With WC, we obtain for Pb3Hg2Se5 [C2/m] (remark: doubtful: it includes the strain energy of another functional's geometry) a formation energy from the elements of -0.35 eV atom⁻¹.

With DFT-LDA, we obtain for ZrSn2 [Fddd] (remark: doubtful: it includes the strain energy of another functional's geometry) a formation energy from the elements of -0.51 eV atom⁻¹.